Task: estimate the HSE06 on r²SCAN geometries result for 30° Shockley partial dislocation with an O interstitial in C (Fd-3m) (Burgers vector 1/6⟨112⟩, line along ⟨110⟩, glide plane (111), core structure: glide set, with its core atoms paired along the line, one defect per 10.1 Å of line) (remark: the same calculation in r2SCAN missed its lab check in Si).
Answer: defect–dislocation binding energy at E<sub>F</sub> = E<sub>V</sub> + 0.07 eV, positive for attraction 4.98 eV and defect–dislocation binding energy at E<sub>F</sub> = E<sub>V</sub> + 5.13 eV, positive for attraction 4.98 eV